DFT results

- orthorhombic Co2GeMn in Cmmm, #65: PBEsol unit-cell parameter a 5.526 Å, unit-cell edge length b 5.529 Å, c lattice constant 3.003 Å, ρ_calc 8.885 g cm⁻³, average nearest-neighbor distance 2.464 Å, average nearest-neighbor distance around Mn (CN = 14) 2.627 Å
- tetragonal NbSn2 in I4/mcm, #140, (101) face, t_film = 6.5 Å: r2SCAN (remark: doubtful: the cells may differ in a second way, such as a distortion that only some of them made, so their differences needn't come from the stated change) electronic DOS in a window of about ±0.2 eV centered on the Fermi energy 0.675 states/eV per atom
- tetragonal BCo6Hf2 in P4/mmm, #123, vanadium on the hafnium site, 1/8 substitution: PBEsol electronic DOS in a window of about ±0.4 eV centered on the Fermi energy 0.862 states/eV per atom, electron spin polarization in an energy window around E_F -33.98 %, net spin magnetisation per cell 9.174 Bohr magnetons, maximum local spin moment 0.626 Bohr magnetons
- monoclinic AuSbSe3Sr in P21/m, #11, neutral gold vacancy, 24-atom supercell: r2SCAN electronic DOS in a window of about ±0.4 eV centered on the Fermi energy 0.095 states/eV per atom